Computed values

Task: estimate the PBE result for GeSiN2O (Cm) (-2.4% biaxial strain in the (100) plane).
Answer: relative change in the (100) interplanar spacing 1.160 %

Q: What does MACE-MPA-0 (machine-learned potential) give for Fe7Co (P2/m) (remark: without LO-TO splitting)?
A: The highest Γ-point phonon frequency is 272 cm-1.

Task: estimate the PBEsol result for Zr3P2S3 (P-62m) (-0.5% uniaxial strain along [0001]).
Answer: calculated band gap 0.00 eV

Task: estimate the GW (G0W0 from PBEsol) result for zinc blende copper monochloride.
Answer: calculated lowest direct bandgap 1.680 eV
In experiments on it, the band gap is 3.4 eV (direct).

Q: What does PBE+U give for GdFe4Ga8 (I4/mmm)?
A: The E_form is -0.27 eV per atom.

Task: estimate the PBE+D3(BJ) result for ZrPt3Se5Te3 (P3m1) (-1% biaxial strain in the (0001) plane).
Answer: relative change in the (0001) interplanar spacing 1.144 %

Q: What does LDA (VWN) give for Ni4GeSi3 (R3) (+1% biaxial strain in the (0001) plane)?
A: The average DOS within approximately ±0.2 eV of the Fermi level is 0.342 states/eV per atom.

Task: estimate the PBE result for Fe3Ga (Fm-3m) (on the lattice of Fe3Si).
Answer: net magnetization 1.43 μB/atom